First-principles data

L12 titanium trialuminide; EAM (force field) (remark: doubtful: the cell and its end members may not have kept one structure); alloy formation energy referenced to the Fm3̄m phases of aluminum and titanium -306.3 meV atom⁻¹